Q: What does PBEsol give for N replacing O (site 1 of 4) in BeCu3O4 in P3m1, #156 (6.25% N)?
A: The lattice parameter a is 2.932 angstrom, the c lattice constant is 10.52 angstrom, the average of the 4 shortest interatomic distances from the doping site is 1.778 angstrom and the change in average atomic volume is 0.491 %.

Q: What does PBEsol give for the (11-20) face of FePd in R-3m, #166 (6.8 Å film)?
A: The net spin moment is 1.7 Bohr magnetons per atom.